First-principles data

[r²SCAN] RbLi4Ag3F12 in Im-3, no. 204: field gradient Vzz (Rb) = 0.00 ×10²¹ V/m², field gradient Vzz (Li) = 0.05 ×10²¹ V/m², field gradient's asymmetry (Li) = 0.00, quadrupole coupling size (Li) = 0.046 MHz, highest NQR line (Li) = 0.023 MHz, field gradient Vzz (Ag) = -14.5 ×10²¹ V/m²
[r2SCAN+rVV10] NiTeSe in P3m1, no. 156: states at Fermi level with spin-orbit coupling = 0.42 per eV per atom
[r²SCAN] La3Ga3Al8 in Immm, no. 71: width of hyperbolic range = 0.00 eV, mean interband ε2 from 800 to 2500 nm = 56
[r2SCAN+U+rVV10] K2LiCrCl6 in P-3m1, no. 164: electron density of states mass = 7.0 m_e, effective density of conduction states at 300 K = 4.7e+20 per cm³, distance to the next conduction band of its spin = 0.09 eV, hole mass = 4.5 m_e, hole density of states mass = 4.1 m_e, effective density of valence states at 300 K = 2.1e+20 per cm³
[r²SCAN] Sc8RhGa3 in P6_3mc, no. 186: states at the Fermi level per eV per atom of its element (Sc 3d) = 0.15, states at the Fermi level per eV per atom of its element (Rh 4d) = 0.028, states at the Fermi level per eV per atom of its element (Ga 4s) = 0.004, states at the Fermi level per eV per atom of its element (Ga 4p) = 0.051
[r2SCAN + spin-orbit coupling] FeMo3S4 in P-1: orbital moments (spins along [0.25 0.49 1], Fe) = 0.058 μB, orbital moments (spins along [1 −0.05 −0.17], Fe) = 0.054 μB
[r²SCAN] Ba2Cu4BiSb3 in P-4m2, no. 115: interband ε2 (0.5 eV) = 35, interband ε2 (0.75 eV) = 20, interband ε2 (1 eV) = 11, interband ε2 (1.25 eV) = 6.1, interband ε2 (1.5 eV) = 4.8, interband ε2 (2 eV) = 9.1
[r2SCAN+rVV10 shifted to the HSE06 gap] Cs4BeBi2 in R-3m, no. 166: theoretical onset above band gap = 0.65 eV, onset of direct absorption at 10 per μm = 2.20 eV, direct absorption at 589 nm = 4.7 per μm, efficiency of an ideal solar cell 0.5 μm thick by direct absorption = 16.8 %
[r²SCAN] BaGe in Cmcm, no. 63: shear modulus = 20.2 GPa, Young's modulus = 50.1 GPa, Poisson ratio = 0.24, density = 5.27 g/cm³, hydrostatic bulk modulus = 32.0 GPa, universal anisotropy index = 1.0
[r²SCAN] WFe2 in P6_3/mmc, no. 194: mean Bader basin volume (W) = 16.4 Å³, mean Bader basin volume (Fe) = 11.2 Å³
[r²SCAN] SrCaCdO2Cl2 in Cm, no. 8: mean electron mass = 0.48 m_e
[r²SCAN] RbTlF4 in Pbcm, no. 57: mean Bader basin volume (Rb) = 26.1 Å³, mean Bader basin volume (Tl) = 15.5 Å³, mean Bader basin volume (F) = 16.7 Å³
[r²SCAN] Ca2Ni3RhSb4 in P-4m2, no. 115: interband ε2 (0.5 eV) = 56, interband ε2 (0.75 eV) = 48, interband ε2 (1 eV) = 28, interband ε2 (1.25 eV) = 22, interband ε2 (1.5 eV) = 14, interband ε2 (2 eV) = 10
[r²SCAN] K2PuTa2O7 in I4/mmm, no. 139: states at Fermi level with spin-orbit coupling = 0.33 per eV per atom
[r²SCAN] Y2Ir3Ga9 in Cmcm, no. 63: energy of formation = -0.7 eV/atom
[r2SCAN+rVV10 shifted to the HSE06 gap] WF6 in Pnma: refractive index at 589 nm (along a) = 1.66, refractive index at 589 nm (along b) = 1.65, refractive index at 589 nm (along c) = 1.65
[r²SCAN] NaYbSe2 in R-3m, no. 166: states at the Fermi level per eV per atom of its element (Yb 5d) = 0.032, states at the Fermi level per eV per atom of its element (Yb 4f) = 2.06, states at the Fermi level per eV per atom of its element (Se 4p) = 0.43
[r²SCAN] ScGa3 in P6_3/mmc, no. 194: resistivity times mean free path along worst axis = 20.3 ×10⁻¹⁶ Ω m²
[r²SCAN] Y2MgRh4Si3 in P-4m2, no. 115: states at the Fermi level = 0.64 per eV per atom
[r²SCAN] Y5In2Si2 in Cmce, no. 64: resistivity times mean free path along worst axis = 47.4 ×10⁻¹⁶ Ω m²
[r2SCAN + spin-orbit coupling] Tl2ZnBr3Cl in P21/m: r2SCAN gap with the coupling = 3.32 eV
[r²SCAN] CaAl3Si in I4mm, no. 107: bulk modulus = 64 GPa
[r2SCAN+U] ZrV2O6 in Cm, no. 8: net moment = 0.0 μB/atom
[r2SCAN+rVV10 shifted to the HSE06 gap] BC9N2Br2Cl5F2 in P-1, no. 2: theoretical onset above band gap = 0.05 eV, onset of direct absorption at 10 per μm = 2.21 eV, direct absorption at 589 nm = 0.00 per μm, efficiency of an ideal solar cell 0.5 μm thick by direct absorption = 18.3 %
[r²SCAN] Sr4Ca3Zn2 in C2/m, no. 12: energy of formation = -0.1 eV/atom
[r²SCAN] Ce6Pd12In5 in P6_3/mcm, no. 193: electrons per atom (filled shells, In 5s) = 1.2, band centre from the Fermi level (filled shells, In 5s) = -5.85 eV, electrons per atom (filled shells, In 5p) = 2.1, band centre from the Fermi level (filled shells, In 5p) = -2.49 eV
[r²SCAN] UOs2 in P6_3/mmc, no. 194: site moments (U) = 1.81 μB
[r²SCAN] Ag4Zn in I4/mmm: interband ε2 (0.5 eV) = 54, interband ε2 (0.75 eV) = 15, interband ε2 (1 eV) = 12, interband ε2 (1.25 eV) = 7.8, interband ε2 (1.5 eV) = 7.4, interband ε2 (2 eV) = 2.2
[r2SCAN+rVV10] ordered Mg0.75Hg0.25Br2 in R-3m, no. 166: mean electron mass = 0.38 m_e
[HSE] C16H17NO6 in P-1, no. 2: theoretical least direct gap = 3.01 eV, theoretical band gap with spin-orbit coupling = 2.97 eV
[r²SCAN] Y in Fmm2, no. 42: largest spin moment within a sphere = 0.25 μB
[r2SCAN+U+rVV10 shifted to the HSE06 gap] Tl2CdMnBr6 in R-3, no. 148: onset of direct absorption at 1 per μm = 3.65 eV, theoretical onset above band gap = 0.64 eV, onset of direct absorption at 10 per μm = 4.21 eV, direct absorption at 589 nm = 0.00 per μm, efficiency of an ideal solar cell 0.5 μm thick by direct absorption = 0.9 %